At the PBEsol ΔSCF on r2SCAN+rVV10 geometries level, an F atom (bonded to Cl, and to Hf of the surface; F-Cl 1.85 Å, F-surface Hf 2.29 Å) of intact adsorbed ClF3 on bare m-HfO2(-111) surface (adsorption density 0.76 nm⁻²) (remark: not checked against measurements; at best metastable, as a reacted form is lower; less sure, as electrons probably drifted into a level that the hole pulls down) shows a F 1s core-level shift relative to F bonded to Cl in gas-phase ClF3 (heavy-atom neighbor at 1.71 Å) of -2.10 eV.